Crystal	Space group	System	Method	Dopant's acceptor level above the valence-band top [eV]	Defect's deepest level, from the nearer band edge [eV]
trigonal Ag2 Ba1 S2	P-3m1, no. 164	P substitutional on S	r²SCAN, against HSE06's band edges	0.84	0.84